Computed values

CHGNet 0.3.0 (machine-learned potential) gives W2Ca3O7 in I4/mmm (remark: without LO-TO splitting) a highest zone-center phonon frequency of 595 cm⁻¹.